Simulation summary

crystal & symmetry & case & functional & remark & result \\
\hline
a-SiO2 functionalized with OH at 4.1 groups/nm² & - & N atom (in C10H31N5Ta; bonded to 2 C and Ta; one of 4 alike) of reacted Ta(NMe2)5 (turned into C10H31N5Ta (with H from the slab, on O)), adsorption density 0.69 nm⁻² & HSE06 ΔSCF on r2SCAN+rVV10 geometries & its lab check passed, but had no case like this; one small patch, and a learned potential made the glass; the surface is metastable, as it has a lower form; other products may be lower & N 1s binding energy (referenced to the vacuum level of the adsorbate-free surface, calibrated to one measured line) 402.78 eV \\
additional In atom in porous low-k organosilicate (SiCOH) containing two CH3 groups for every three Si & - & net charge +2, Fermi energy at midgap, cell average over ground-state sites & PBEsol on r2SCAN geometries & not checked against measurements; the glass is a bond-switching model & formation energy in the In-rich limit (bulk In reference) 4.69 eV; solution energy (atomic In reference) 1.96 eV \\
gaseous AsH(NMe2)⁻ & - & singlet, anion of: (dimethylamido)hydridoarsenic & ωB97X-D3(BJ) & - & Hirshfeld charge of the arsenic atom -0.47 e; charge from Hirshfeld population analysis on the lone H bound to the central As -0.11 e; Hirshfeld group charge q(NMe₂) -0.43 e \\
HCl-mediated Si–O bond scission in the SiO2 model cluster Si(OH)F2-OSiH3 in water & - & 1 M pre-complexed etchant, +3 explicit H2O, associative route & PBE0-D3(BJ)/SMD//B3LYP-D4 & this method missed its lab check & ΔG‡(25 °C, largest rise from reactants or any earlier minimum) 89.3 kJ mol⁻¹; log10 k (Eyring, per bond, k in s⁻¹, 25 °C, 1 M preassociated etchant) -2.9 \\
θ-TaN(0001), with a full layer of NH in the places of the next N & - & reaction N-H* + HfCl4 → N-HfCl3* + HCl, 0.89 nm² periodic slab model & RPBE//r2SCAN+rVV10 & r2SCAN+rVV10 missed its lab check on barriers; its electronic state is in doubt & activation barrier from the adsorbed state 0.48 eV; ΔE_TS (vs. separated reactants) 1.04 eV \\
H at the Rh(111)/TiN(001) coincidence interface & - & A = 1.00 nm² per solute, coincidence lattice of 16:11 surface meshes, azimuthal rotation 4.3°, TiN strained by 2.4% and -0.8% & r2SCAN & not checked against measurements; an idealized interface, with no sites tried inside the TiN & minimum segregation energy over all sites, relative to an interstitial site in bulk Rh (negative if bound) -0.24 eV \\
N2* → 2 N* on N-precovered Rh(111) (6.0 N/nm²) & - & periodic surface cell of 1.01 square nanometres & harmonic transition-state theory on rev-vdW-DF2 & this method missed its lab check on clean surfaces' barriers; the layer has a lower arrangement that the search missed & log₁₀ of the forward rate constant k_f (s⁻¹) at 200 °C -20.1; log₁₀ of the forward rate constant k_f (s⁻¹) at 300 °C -14.6; log₁₀ of the forward rate constant k_f (s⁻¹) at 400 °C -10.7; log10 of the reactive sticking coefficient at 300 °C, neglecting site blocking by the layer -25.2 \\
In-Ga-Zn oxide (amorphous, 2:3:1 metal atomic ratio) & - & O atom (bonded to 2 In and 1 Ga; 2.52 Å from the defect) at interstitial H (charge +1; as a hydroxyl; nearest metals Ga at 2.4 Å, Zn at 2.8 Å, In at 2.8 Å, In at 3.4 Å and In at 3.5 Å) & LAK on r2SCAN geometries & such values missed their lab check; a learned potential made the glass & ¹⁷O quadrupolar coupling constant C_Q 3.43 MHz \\
oxidation of the Si–Ge bond in SiGe (modeled as a SiH2(GeH3)-GeH3 cluster) by H2O2 together with F⁻ in aqueous solution & - & stepwise oxidation mechanism, with 3 additional explicit waters, etchant as a preformed complex at 1 M & r2SCAN-D4/SMD//B3LYP-D4 & this method missed its lab check & Gibbs energy change ΔG for forming the prereaction complex from the separated reactants at 25 °C 23.9 kJ mol⁻¹; ΔG at 25 °C from the separated reactants to the first transition state (Si–O bond formation with hydrogen transfer) 67.7 kJ mol⁻¹; free energy ΔG of the reaction intermediate referenced to infinitely separated reactants (adduct, 25 °C) 65.7 kJ mol⁻¹; relative free energy ΔG of transition state 2 (H transfer accompanying Ge–O formation and rupture of Si–Ge and O–O) at 25 °C with the separated reactants taken as zero 70.6 kJ mol⁻¹; ΔG of the product complex vs. separated reactants (25 °C) -390.5 kJ mol⁻¹ \\
TiN (100), bare & - & reaction [C4H9S]* + ZrCl4 → Cl* + [C4H9S]ZrCl3 at a full inhibitor layer of butanethiol (bound by BuSH → C4H9S* + ½ H2; 5.6 per nm²), 10 Pa gas pressure, 1.78 nm² cell & transition-state theory on r2SCAN+rVV10 & not checked against measurements; from a constrained structure, not a true saddle; the reference layer relaxed to a lower form; the top may be a constrained point on the way into the layer; with estimated vibrations & Arrhenius activation energy of the reaction from the adsorbed state at 250 °C 2.67 eV; log10 of the attempt frequency for reaction from the adsorbed state in s⁻¹ at 250 °C 12.2; lg(k/s⁻¹) for the reaction starting from the adsorbed state, 250 °C -13.6; log10 of the reactive uptake coefficient at 250 °C -27.8 \\
underdense amorphous InGaZnO4 of density 4.75 g/cm³ & - & Ga atom (neighbours O at 1.82, 1.84 and 1.89 Å; H at 1.64 Å; nearest metal In at 3.16 Å; 1.64 Å from the defect) at an O vacancy holding two H (charge 0; as two H on metals; the missing O was bonded to 2 In and 1 Ga; nearest metals Ga at 1.7 Å, In at 2.0 Å, In at 2.4 Å, Ga at 3.3 Å and Zn at 3.8 Å) & r2SCAN & not checked against measurements; a learned potential made the glass; with the core hole its sign may differ & Ga 1s binding energy shift in the initial-state approximation, relative to the Ga mean in the pristine film 0.53 eV; initial-state Ga 1s core-level shift (CLS) from the same atom's binding energy in the pristine structure 0.71 eV \\
CH4 adsorbed on the bare (0001) facet of Co & - & associative (non-dissociative) adsorption at 1.19 nm⁻² & vdW-DF2 & the same calculation in r2SCAN+rVV10 missed its lab check & adsorption energy (negative if bound) -0.12 eV \\
bare TiN(100) surface versus an amorphous SiO2 surface with 4.1 OH per nm² & - & initial uptake of tricarbonyl(trimethylenemethane)ruthenium after the inhibitor 1-hexyne (100 Pa; a layer with a one-molecule gap in each cell wherever it stays), gas-phase precursor at a pressure of 10 Pa & transition-state theory on rev-vdW-DF2//r2SCAN+rVV10 (no better than guessing on published processes) & this method missed its lab check on sticking probabilities; first steps on ideal surfaces, not a film's selectivity; one patch of a glass that a learned potential made; the limits are for a further step that takes 1 s or no time; the reference surface relaxed to a lower form; the slab has a lower form; this approach missed its lab check on selectivity; uptake on TiN(100) is rough & lower limit of log10(uptake rate on TiN(100) / uptake rate on SiO2) at 150 °C 2.6; lower limit of log10(uptake rate on TiN(100) / uptake rate on SiO2) at 250 °C -12.1; lower limit of log10(uptake rate on TiN(100) / uptake rate on SiO2) at 350 °C -2.2; upper bound on log10(r_TiN(100)/r_SiO2) at 150 °C 7.3; upper bound on log10(r_TiN(100)/r_SiO2) at 250 °C 3.3; upper bound on log10(r_TiN(100)/r_SiO2) at 350 °C 8.5 \\
InAs & P63mc & prismatic stacking fault on (11-20), with a shift of 1/2[1-101], repeated every 30 Å & HSE06 on r2SCAN geometries & not checked against measurements; the cell has little or no gap; a shift away from the gap comes only from the repetition & calculated band-gap shrinkage 0.023 eV; ΔE_v relative to the perfect crystal 0.041 eV; conduction-band-edge shift with respect to the defect-free crystal, ΔE_CBM 0.018 eV \\
Ga-Zn-O in the amorphous phase (Ga:Zn at. ratio 1:2) & - & Zn atom (bonded to 4 O; 3.95 Å from the defect) at an O vacancy holding one H (charge -1; as H on metal; the missing O was bonded to 1 Ga and 3 Zn; nearest metals Zn at 1.5 Å, Zn at 1.6 Å, Zn at 1.8 Å, Zn at 2.0 Å and Zn at 3.3 Å) & LAK on r2SCAN geometries & such values missed their lab check; a learned potential made the glass; metals trap two of the electrons, and in HSE06 such forms are almost never as stable as charge +1 & ⁶⁷Zn quadrupolar coupling constant C_Q 23.4 MHz \\
In-Ga-O in the amorphous phase (In:Ga at. ratio 3:1) & - & In atom (bonded to 6 O at 2.06 to 2.30 Å), quenched structure 2, no defects & HSE06 on r2SCAN geometries & such values missed their lab check, which had only other elements; a learned potential made the glass & indium-115 quadrupolar coupling C_Q 213 MHz \\
cyclo[CH2CH2CHCHCH](ad) → HCp(ad) + H(ad) step on the mixed Co/Si termination of CoSi2(110) & - & - & rev-vdW-DF2 & not checked against measurements & Δ_rE for separately adsorbed species -0.05 eV \\
wurtzite GaN with Mg on 25% of the cation sites and Sn on 25% of the cation sites & - & stress-free, one quasi-random Ga24Mg12Sn12N48 cell & HSE06 & this method missed its lab check & calculated VBM–CBM gap (counting any defect levels) 1.68 eV \\
K adatom on free-standing O-doped 1H-MoS2 monolayer (one upper-face S replaced by O) & - & at the highest point of the minimum-energy path through the sheet & r2SCAN+rVV10 & - & h above the central plane of the sheet -0.23 Å; atoms-in-molecules (AIM) charge on K 0.64 e; μ_K (Hirshfeld) 0.04 Bohr magnetons; M_tot 1 Bohr magnetons; distance of closest approach between K and O atoms 2.23 Å; distance of closest approach between K and Mo atoms 2.30 Å \\
pristine Mo(110) & - & reaction [C4H9S]* + Ru(EtCp)2 → EtCp* + [C4H9S]Ru(EtCp) (Ru(EtCp)2 = bis(ethylcyclopentadienyl)ruthenium) at a full inhibitor layer of butanethiol (bound by BuSH → C4H9S* + ½ H2; 5.9 per nm²), less one molecule per cell,, 1.54 nm² periodic slab model & r2SCAN+rVV10 & not checked against measurements; a structure isn't fully relaxed; from a constrained structure, not a true saddle & ΔE_TS (vs. separated reactants) 4.49 eV; activation barrier from the adsorbed state 5.18 eV \\
Ru(0001)-p(2×2)-O (θ = 1/4, hcp sites) & - & surface Ru atom (bonded to O and 9 Ru, and to Si of the adsorbate; 1.0 Å below the adsorbate-free surface's top heavy atom; one of 2 alike) beside intact adsorbed SiH3, adsorption density 0.99 nm⁻² & r2SCAN ΔSCF on r2SCAN+rVV10 geometries & its lab check passed, but had no case like this; at best metastable, as a reacted form is lower & Ru 3d5/2 binding energy (referenced to the Fermi level, calibrated to one measured line) 279.97 eV; E_B(Ru 3d5/2) − E_B(substrate Ru 3d5/2) -0.03 eV; initial-state contribution to the Ru 3d5/2 core-level shift relative to the substrate peak -0.02 eV; final-state term of ΔE_B(Ru 3d5/2) relative to the substrate peak -0.01 eV \\
ion-pair production in the gas phase (e + GaCl(PH3) → PH3⁺ + GaCl⁻ + e) & - & - & CCSD(T)//ωB97X-D3(BJ) & not checked against measurements & thermochemical onset at 0 K 9.74 eV \\
gallium nitride GaN & - & rhenium-on-gallium substitution & DD-RSH-CAM & - & E_ZPL (hole capture, initial charge +1) 2.43 eV; lattice relaxation energy for hole capture by the +1 charge state 0.55 eV; average phonon energy for hole capture in charge state +1 77 meV; lower limit of the Huang-Rhys parameter for hole capture at q = +1 7.2; classical hole capture barrier from the configuration coordinate diagram (initial charge +1) 1.59 eV; emission peak energy for radiative hole capture in charge state +1 1.87 eV \\
As substituting for one Ru atom at a depth of 4.3 Å in Al-terminated RuAl(100) & - & - & rev-vdW-DF2 & this method missed its lab check on pure metals & substitutional impurity formation energy (μ_As set by gaseous AsH3 minus 3/2 H2, μ_Ru by bulk solid Ru) 0.34 eV \\
hydroxylated m-HfO2(-111) with terminal and bridging OH coverages of 2.3 and 2.3 nm⁻² & - & surface Hf atom (bonded to 6 O, and to O of the adsorbate; 2.0 Å below the adsorbate-free surface's top heavy atom) beside the adsorbed product of the step O-HfI3* + H2O → O-HfI2(OH)* + HI (earlier: HfI4 binds at O-H and loses I as HI), adsorption density 0.76 nm⁻² & r2SCAN ΔSCF on r2SCAN+rVV10 geometries & its lab check passed, but had no case like this; its calibration, in a metal, may not carry over; the product may have lower forms; less sure for a transition metal in a compound & Hf 4f7/2 binding energy (referenced to the vacuum level of the adsorbate-free surface, calibrated to one measured line) 21.42 eV \\
single Ag adatom on free-standing pristine monolayer 1H-MoS2 under 2% biaxial tensile strain & - & at the site where it adsorbs & r2SCAN+rVV10 & this method missed its lab check & perpendicular distance from the mid-plane of the sheet 3.29 Å \\
amorphous SiO2 on an amorphous InGaZnO4 substrate & - & Si atom (bonded to 4 O at 1.61 to 1.65 Å; 0.2 Å into the amorphous SiO2 from the interface) in a stack & PBEsol ΔSCF on HSE06 geometries & atoms' shifts narrowly missed their lab check; one small model of the interface; the frozen core made Si's shifts 12% too large in test molecules & Si 2p XPS peak shift towards higher binding energy from the average position inside the amorphous SiO2 -0.21 eV; initial-state ΔBE(Si 2p) vs. mean line in the a-SiO2 interior 0.27 eV; core-hole screening contribution to the Si 2p shift with respect to the average line in the interior of the amorphous SiO2 -0.48 eV \\
AlMe3 adsorbed on amorphous Si2N2O with 1.7 NH2, 3.4 OH and 3.4 NH per nm² & - & associative (non-dissociative) adsorption at 0.85 nm⁻² & rev-vdW-DF2//r2SCAN+rVV10 & not checked against measurements; one small patch, and a learned potential made the glass; the surface is metastable, as it has a lower form & adsorption energy referenced to half a gas-phase Al2Me6 dimer -0.79 eV \\
clean Co(0001) vs. amorphous SiO2 with 4.1 OH/nm² & - & initial uptake of tricarbonyl(trimethylenemethane)ruthenium after the inhibitor 3-hexyne (100 Pa; a layer with a one-molecule gap in each cell wherever it stays), gas-phase precursor at a pressure of 10 Pa & transition-state theory on rev-vdW-DF2//r2SCAN+rVV10 (no better than guessing on published processes) & this method missed its lab check on sticking probabilities; first steps on ideal surfaces, not a film's selectivity; one patch of a glass that a learned potential made; the reference surface relaxed to a lower form; the slab has a lower form; this approach missed its lab check on selectivity; uptake on Co(0001) is rough & orders of magnitude by which uptake on Co(0001) is faster than on SiO2 at 150 °C 3.0 \\
gas-phase DEA reaction AlH2(NCO) + e⁻ → AlH(NCO)⁻ + H & - & - & CCSD(T)//ωB97X-D3(BJ) & not checked against measurements & thermochemical onset at 0 K 1.91 eV \\
4H-SiC & - & defect pair of a vacant carbon site and antisite silicon on the carbon sublattice, 4H polytype, charge -1, spin 1/2, on the quasi-cubic site of C and the quasi-cubic site of C, about C1 symmetry, nucleus: C with 4 Si at 1.86 to 1.92 Å, 4.77 Å from the atom with the most spin & DD-PBE0 on HSE06 geometries & - & ¹³C isotropic hyperfine parameter a_iso 11.2 MHz; dipolar ¹³C hyperfine coupling constant T (A∥ = a_iso + 2T) 3.06 MHz; net unpaired spin inside the atomic Voronoi polyhedron 0.026 electrons \\
Ti(CH3CH(CH2)CH3)(CH3)Cl2 adsorbed on the Al-terminated Al3Ti(110) surface & - & - & r2SCAN+rVV10//rev-vdW-DF2 & the same calculation in rev-vdW-DF2 missed its lab check & E_f (vs. Ti(s), CH4(g), HCl(g), H2(g)) -1.27 eV \\